Simulation summary

According to transition-state theory on rev-vdW-DF2//r2SCAN+rVV10, the etch step (*N)(*O)2Si(OH) + H2O(g) + H2O(g) → (*N)(*O)Si(OH)2 + *OH + H2O(g) (H2O breaking the Si-O back bond, with a second H2O as the proton's relay) on a-Si2N2O with coverages of 1.7 nm⁻² for NH2, 3.4 nm⁻² for OH and 3.4 nm⁻² for NH (at the Si atom initially coordinated to three O at 1.62, 1.63 and 1.63 Å and one N at 1.71 Å, breaking the 1.63 Å bond, 1.18 nm² supercell) (remark: r2SCAN+rVV10 missed its lab check on barriers; its edge-sharing tetrahedra may be unusually reactive; one patch of a glass that a learned potential made; one site of one small amorphous model; the products lie above the transition state; the surface is metastable, as it has a lower form) has a log10 of the forward rate constant (s⁻¹) at 25 °C, starting from the adsorbed reactant of -6.8, a log10 of the forward rate constant (s⁻¹) at 250 °C, starting from the adsorbed reactant of 0.8 and a log10 of the forward rate constant (s⁻¹) at 600 °C, starting from the adsorbed reactant of 4.8.
According to transition-state theory on ωB97M-V//r2SCAN+rVV10 with a CCSD(T) cluster correction, the reaction O-H* + InMe3 → O-InMe2* + CH4 (first ligand exchange) on α-quartz SiO2(0001) with 9.7 geminal silanols per nm² (1.44 nm² cell) (remark: r2SCAN+rVV10 missed its lab check on barriers) has a base-10 logarithm of the rate constant (s⁻¹) at 300 °C, with the adsorbed state as the initial state of 7.0 and a base-10 logarithm of the rate constant (s⁻¹) at 400 °C, with the adsorbed state as the initial state of 7.8.
According to transition-state theory on rev-vdW-DF2//r2SCAN+rVV10, the ligand transfer F* + SiCl(CH3)3 → Cl* + SiF(CH3)3, which hands Cl to a top Hf atom (originally bonded to 6 F) on non-crystalline HfF4 (1.39 nm^2 surface supercell) (remark: r2SCAN+rVV10 missed its lab check on barriers; one site of one small amorphous model) has a base-10 logarithm of the forward rate constant in s⁻¹ at 150 °C, with the adsorbed state as the initial state of 5.4, a base-10 logarithm of the forward rate constant in s⁻¹ at 250 °C, with the adsorbed state as the initial state of 6.8 and a base-10 logarithm of the forward rate constant in s⁻¹ at 350 °C, with the adsorbed state as the initial state of 7.7.
At the transition-state theory on RPBE//r2SCAN+rVV10 level, the etch step (*GeH)(*Si)2Si(OH) + HF(g) + H2O(g) → (*Si)2SiF(OH) + *GeH2 + H2O(g) (HF breaking the Si-Ge dimer bond, with H2O as the proton's relay) on Si0.5Ge0.5(100) surface with OH on the Si atom and H on the Ge atom of every dimer, on alternating sides of the dimer row (Si site with initial bond lengths Si–O 1.66 Å, Si–Si 2.35 and 2.36 Å, Si–Ge 2.47 Å, cleavage of the 2.47 Å bond, 1.22 nm² surface cell) (remark: r2SCAN+rVV10 missed its lab check on barriers; one random arrangement of the alloy; this method's largest rise lies between other states) shows a log10 of the forward rate constant (s⁻¹) at 25 °C, starting from the adsorbed reactant of -5.8, a log10 of the forward rate constant (s⁻¹) at 250 °C, starting from the adsorbed reactant of 1.2 and a log10 of the forward rate constant (s⁻¹) at 600 °C, starting from the adsorbed reactant of 4.9.
According to transition-state theory on r2SCAN+rVV10, the reaction Si-H* + NiCp2 → Si-Ni(C5H5)* + CpH (ligand exchange on a hydrogen-ended surface) on H-terminated Si(100)-(2×1) with one H per dimer atom (periodic surface cell, 1.18 nm²) (remark: not checked against measurements; a spin crossing wasn't calculated; its electronic state is in doubt) has a base-10 logarithm of the rate constant (s⁻¹) at 100 °C, with the adsorbed state as the initial state of 2.0, a base-10 logarithm of the rate constant (s⁻¹) at 200 °C, with the adsorbed state as the initial state of 4.2, a base-10 logarithm of the rate constant (s⁻¹) at 300 °C, with the adsorbed state as the initial state of 5.6 and a base-10 logarithm of the rate constant (s⁻¹) at 400 °C, with the adsorbed state as the initial state of 6.6.
At the transition-state theory on RPBE//r2SCAN+rVV10 level, the etch step (*N)SiF3 + HF(g) + HF(g) → *NH + HF(g) + SiF4(g) (HF breaking the last Si-N back bond, with a second HF as the proton's relay; once the site has reacted with 2 HF) on amorphous Si3N4 with 4.3 NH2 and 4.3 NH per nm² (Si site, starting bonds (Å): F 1.58, F 1.58, F 1.58, N 1.67, cell 1.16 nm²) (remark: r2SCAN+rVV10 missed its lab check on barriers; a higher saddle may lie on the way; its edge-sharing tetrahedra may be unusually reactive; one patch of a glass that a learned potential made; one site of one small amorphous model; the surface is metastable, as it has a lower form) shows a base-10 logarithm of the forward rate constant in s⁻¹ at 25 °C, with the adsorbed state as the initial state of -14.1, a base-10 logarithm of the forward rate constant in s⁻¹ at 250 °C, with the adsorbed state as the initial state of -3.0 and a base-10 logarithm of the forward rate constant in s⁻¹ at 600 °C, with the adsorbed state as the initial state of 2.9.
At the transition-state theory on HSE06-D3(BJ)//r2SCAN+rVV10 with a ωB97M-V cluster correction level, the reaction NH3(g) → NH2* + H* (dissociative adsorption) at the two atoms of one dimer (bare Ge and bare Ge) on otherwise Cl-covered Ge(001) with a (2×1) reconstruction (periodic surface cell, 2.56 nm²) (remark: r2SCAN+rVV10 missed its lab check on barriers) shows a base-10 logarithm of the rate constant (s⁻¹) at 300 °C, with the adsorbed state as the initial state of -2.7, a base-10 logarithm of the rate constant (s⁻¹) at 400 °C, with the adsorbed state as the initial state of -0.5 and a base-10 logarithm of the rate constant (s⁻¹) at 500 °C, with the adsorbed state as the initial state of 1.3.
According to transition-state theory on RPBE//r2SCAN+rVV10, the reaction Ga(C2H5)2* → GaC2H5* + H* + C2H4(g) (β-hydride elimination; the group's β H atom goes to a surface As atom that is two bonds from its site) at a threefold atom at the trench's edge and the dimer atom that it bears (Ga-H and As-Ga(C2H5)2) on otherwise clean GaAs(001)-β2(2×4) surface (periodic surface cell, 2.55 nm²) (remark: not checked against measurements) has a log10(k/s⁻¹) from the start of the reaction path at 400 °C of -2.6, a log10(k/s⁻¹) from the start of the reaction path at 550 °C of 0.2 and a log10(k/s⁻¹) from the start of the reaction path at 700 °C of 2.2.
According to transition-state theory on HSE06-D3(BJ)//r2SCAN+rVV10, the reaction O-La(iPrCp)2* + H2O → O-La(iPrCp)(OH)* + iPrCpH (co-reactant's ligand exchange; following O-H* + La(iPrCp)3 → O-La(iPrCp)2* + iPrCpH; the grafted La is bonded to one O and two OH of the surface) on hydroxylated hexagonal La2O3(0001) (10.0 OH nm⁻²) (periodic surface cell, 1.20 nm²) (remark: r2SCAN+rVV10 missed its lab check on barriers; the barrier may be largely the molecule's release from another site; the products lie above the transition state) has a base-10 logarithm of the rate constant (s⁻¹) at 300 °C, with the adsorbed state as the initial state of 6.3 and a base-10 logarithm of the rate constant (s⁻¹) at 400 °C, with the adsorbed state as the initial state of 7.3.
According to transition-state theory on HSE06-D3(BJ)//r2SCAN+rVV10, the reaction GaCH3(g) + NH2* → NH(GaH(CH3))* (insertion in a surface bond) at a surface In atom on H-passivated InN(0001), except at the reaction site (H coverage of 3/4 monolayer, adjacent In-H group, surface supercell of 1.30 nm²) (remark: not checked against measurements; its electronic state is in doubt; the path was followed in a higher electronic state; the surface has already gained unpaired spins; the surface rearranged as it relaxed) has a base-10 logarithm of the rate constant (s⁻¹) at 400 °C, with the adsorbed state as the initial state of 2.7, a base-10 logarithm of the rate constant (s⁻¹) at 550 °C, with the adsorbed state as the initial state of 4.7 and a base-10 logarithm of the rate constant (s⁻¹) at 700 °C, with the adsorbed state as the initial state of 6.1.
At the transition-state theory on HSE06-D3(BJ)//r2SCAN+rVV10 level, the ligand transfer F* + Ga(NMe2)3 → NMe2* + GaF(NMe2)2, which hands NMe2 to a top Al atom (originally bonded to 2 O and 2 F) on amorphous Al2O3 with 7.2 F per nm² (1.11 nm² cell) (remark: r2SCAN+rVV10 missed its lab check on barriers; a higher saddle may lie on the way; one patch of a glass that a learned potential made; the products lie above the transition state; the surface is metastable, as it has a lower form) shows a base-10 logarithm of the forward rate constant in s⁻¹ at 150 °C, with the adsorbed state as the initial state of -3.1, a base-10 logarithm of the forward rate constant in s⁻¹ at 250 °C, with the adsorbed state as the initial state of -0.4 and a base-10 logarithm of the forward rate constant in s⁻¹ at 350 °C, with the adsorbed state as the initial state of 1.5.
At the transition-state theory on rev-vdW-DF2//r2SCAN+rVV10 level, the ligand transfer F* + MoO2Cl2 → Cl* + MoO2FCl, which hands Cl to a top La atom (originally bonded to 9 F) on (0001) facet of LaF3 (1.33 nm^2 surface supercell) (remark: r2SCAN+rVV10 missed its lab check on barriers; a higher saddle may lie on the way; a lower path may exist; the products lie above the transition state) shows a base-10 logarithm of the forward rate constant in s⁻¹ at 150 °C, with the adsorbed state as the initial state of 9.5, a base-10 logarithm of the forward rate constant in s⁻¹ at 250 °C, with the adsorbed state as the initial state of 10.0 and a base-10 logarithm of the forward rate constant in s⁻¹ at 350 °C, with the adsorbed state as the initial state of 10.4.
At the transition-state theory on rev-vdW-DF2//r2SCAN+rVV10 level, the reaction Br* + H* → HBr (ligand's removal by adsorbed hydrogen; following HBr → Br* + H*) on clean Al(111) (periodic surface cell, 1.10 nm²) (remark: not checked against measurements; the products lie above the transition state) shows a log10(k/s⁻¹) from the start of the reaction path at 100 °C of -0.2, a log10(k/s⁻¹) from the start of the reaction path at 200 °C of 2.7, a log10(k/s⁻¹) from the start of the reaction path at 300 °C of 4.6 and a log10(k/s⁻¹) from the start of the reaction path at 400 °C of 6.0.
At the transition-state theory on r2SCAN+rVV10 level, the reaction F* + SiF3* → SiF4 (ligand's removal by a reducing agent's fragment; following SiF4 → SiF3* + F*; the grafted Si is bonded to three Ta of the surface) on clean Ta(110) (periodic surface cell, 1.23 nm²) (remark: not checked against measurements; the products lie above the transition state) shows a log10 k (k in s⁻¹) at 100 °C of -2.4, a log10 k (k in s⁻¹) at 200 °C of 0.9, a log10 k (k in s⁻¹) at 300 °C of 3.1 and a log10 k (k in s⁻¹) at 400 °C of 4.6.
At the transition-state theory on HSE06-D3(BJ)//r2SCAN+rVV10 level, the reaction HfCl4 → HfCl3* + Cl* (dissociative adsorption) on unterminated amorphous HfO2 (slab area 1.19 nm² per cell) (remark: r2SCAN+rVV10 missed its lab check on barriers; a higher saddle may lie on the way; a lower path may exist; one patch of a glass that a learned potential made) shows a log_10 k(100 °C) for barrier crossing by the adsorbed reactant (k in s⁻¹) of -3.5, a log_10 k(200 °C) for barrier crossing by the adsorbed reactant (k in s⁻¹) of -0.2, a log_10 k(300 °C) for barrier crossing by the adsorbed reactant (k in s⁻¹) of 2.0 and a log_10 k(400 °C) for barrier crossing by the adsorbed reactant (k in s⁻¹) of 3.6.
According to transition-state theory on HSE06-D3(BJ)//r2SCAN+rVV10, the reaction Se (adatom) + Si (top layer) → Se (top layer) + Si (adatom) (an adatom's exchange into the top layer) on clean Si0.75Ge0.25(001)-2×1, strained to the lattice of Si (−1.0%) (2.36 nm² cell) (remark: not checked against measurements; a bare dimer is flat rather than buckled in some state; one random arrangement of the alloy) has a log10 k (k in s⁻¹) at 400 °C of 1.0, a log10 k (k in s⁻¹) at 600 °C of 3.7, a log10 k (k in s⁻¹) at 800 °C of 5.5 and a log10 k (k in s⁻¹) at 1000 °C of 6.6.
At the transition-state theory on ωB97M-V//r2SCAN+rVV10 level, the reaction O-H* + Si2Cl6 → O-Si(SiCl3)Cl2* + HCl (first ligand exchange; SiCl3 = trichlorosilyl) on amorphous InGaZnO4 surface bearing 6.9 OH groups per nm² (periodic surface cell, 1.16 nm²) (remark: r2SCAN+rVV10 missed its lab check on barriers; a barrierless path may exist; a higher saddle may lie on the way; a lower path may exist; a more strongly bound state lies off this path; one patch of a glass that a learned potential made) shows a base-10 logarithm of the rate constant (s⁻¹) at 100 °C, with the adsorbed state as the initial state of 2.7, a base-10 logarithm of the rate constant (s⁻¹) at 200 °C, with the adsorbed state as the initial state of 4.9, a base-10 logarithm of the rate constant (s⁻¹) at 300 °C, with the adsorbed state as the initial state of 6.3 and a base-10 logarithm of the rate constant (s⁻¹) at 400 °C, with the adsorbed state as the initial state of 7.3.
According to transition-state theory on rev-vdW-DF2//r2SCAN+rVV10, the reaction PH2C(CH3)3(g) → PHC(CH3)3* + H* (dissociative adsorption; PHC(CH3)3 goes to the In atom and H to the As atom) at a threefold atom at the trench's edge and the dimer atom that it bears (bare In and bare As) on clean InAs(001)(2×4)-β2 (periodic surface cell, 2.96 nm²) (remark: r2SCAN+rVV10 missed its lab check on barriers) has a base-10 logarithm of the rate constant (s⁻¹) at 400 °C, with the adsorbed state as the initial state of 4.3, a base-10 logarithm of the rate constant (s⁻¹) at 550 °C, with the adsorbed state as the initial state of 5.9 and a base-10 logarithm of the rate constant (s⁻¹) at 700 °C, with the adsorbed state as the initial state of 7.0.
At the transition-state theory on rev-vdW-DF2//r2SCAN+rVV10 level, the reaction H2S → SH* + H* (dissociative adsorption) on pristine InP(110) surface (periodic surface cell, 1.47 nm²) (remark: r2SCAN+rVV10 missed its lab check on barriers) shows a base-10 logarithm of the rate constant (s⁻¹) at 300 °C, with the adsorbed state as the initial state of 6.2 and a base-10 logarithm of the rate constant (s⁻¹) at 400 °C, with the adsorbed state as the initial state of 7.2.